DFT results

Q: What does r2SCAN meta-GGA give for Al<sub>5</sub>Ni<sub>3</sub>RhRu [P4mm]?
A: The density is 6.910 g/cm³, the average nearest-neighbour interatomic distance is 2.512 angstrom, the lattice constant a is 2.938 angstrom, the c is 14.33 angstrom and the mean Rh-site bond distance (CN = 14) is 2.734 angstrom.

Q: What does vdW-DF give for FeBiO3 [Pm-3m] (remark: not the ground state)?
A: The magnetization M is 0.0 μB per atom.
Measurements on FeBiO3 (perovskite) find a saturation moment per atom of 0.01 μB (in a saturating field, 5 K, weak ferromagnetism of canted antiferromagnet, epitaxial film, SQUID magnetometry).

Q: What does DFT (PBEsol) give for AlIn<sub>2</sub>Sb<sub>3</sub> [Cmmm]?
A: The relative energy vs. I4/mmm ordering is 4.789 meV/atom.

Q: What does MS2 give for paraelectric barium aluminate (uniaxial strain ∥ [0001]: +1.2%)?
A: The electron effective mass is 0.45 m0.

Task: estimate the MS-PBEl result for MoCrIr6 [P4/mmm] (-3% uniaxial strain along [100]).
Answer: near-Fermi-level density of states (DOS, window half-width ≈ 0.2 eV) 0.573 states/eV per atom, spin polarization ratio near the Fermi energy 39.26 % and highest spin moment of any atom 2.272 μB

Q: What does DFT-LDA give for BaMn<sub>4</sub>P<sub>4</sub>Y [P4/mmm] (6 GPa)?
A: The calculated band gap E<sub>g</sub> is 0.0 eV.

Task: estimate the mBJ result for Mg<sub>7</sub>S<sub>5</sub>Se<sub>2</sub> [R-3m] (under biaxial strain of -2.4% in the (0001) plane, other dimensions fixed).
Answer: electron effective mass 0.37 m0

Q: What does EAM (force field) give for Ag<sub>5</sub>Al<sub>4</sub> [Immm] ((010) biaxial strain, ε = +2.4%)?
A: The strain energy per atom is 7.877 meV/atom and the ⟨σ<sub>∥</sub>⟩ (tension positive) is 2.900 GPa.